First-principles data

## tetragonal Ga2BAs3 in I-4m2, biaxial ε∥ = +3%, (001) plane
PBEsol on HSE06 bands + spin-orbit coupling results
electron mobility averaged over all directions at 300 K: 909.9 cm² V⁻¹ s⁻¹
electron mobility at 300 K averaged over directions in the strained plane: 1028 cm² V⁻¹ s⁻¹
electron mobility μ⊥ (perpendicular to the strained plane, T = 300 K): 673.3 cm² V⁻¹ s⁻¹
one-third of the trace of the hole mobility tensor at 300 K: 456.9 cm² V⁻¹ s⁻¹
average hole mobility in the strained plane at 300 K: 446.1 cm² V⁻¹ s⁻¹
300 K hole mobility in the direction normal to the strained plane: 478.6 cm² V⁻¹ s⁻¹

## rhombohedral AlSiS in R-3m
PBEsol on HSE06 bands + spin-orbit coupling results
electron mobility averaged over all directions at 300 K: 61.54 cm² V⁻¹ s⁻¹
electron mobility perpendicular to the c axis at 300 K: 68.05 cm² V⁻¹ s⁻¹
electron mobility at 300 K averaged over directions in the strained plane: 68.05 cm² V⁻¹ s⁻¹
one-third of the trace of the hole mobility tensor at 300 K: 96.22 cm² V⁻¹ s⁻¹
hole mobility within the (001) plane at 300 K: 144.3 cm² V⁻¹ s⁻¹
μh,c (300 K): 0.000 cm² V⁻¹ s⁻¹

## orthorhombic HfSnO4 in Cmmm
PBEsol on HSE06 bands + spin-orbit coupling results
electron mobility averaged over all directions at 300 K: 187.6 cm² V⁻¹ s⁻¹
electron mobility at 300 K averaged over directions in the strained plane: 175.0 cm² V⁻¹ s⁻¹
electron mobility μ⊥ (perpendicular to the strained plane, T = 300 K): 212.7 cm² V⁻¹ s⁻¹

## tetragonal K2Mg2PSb in P4mm
PBEsol on HSE06 bands + spin-orbit coupling results
electron mobility averaged over all directions at 300 K: 176.8 cm² V⁻¹ s⁻¹
electron mobility perpendicular to the c axis at 300 K: 183.1 cm² V⁻¹ s⁻¹
μe along c at 300 K: 164.0 cm² V⁻¹ s⁻¹
one-third of the trace of the hole mobility tensor at 300 K: 29.16 cm² V⁻¹ s⁻¹
hole mobility within the (001) plane at 300 K: 43.00 cm² V⁻¹ s⁻¹
μh,c (300 K): 1.476 cm² V⁻¹ s⁻¹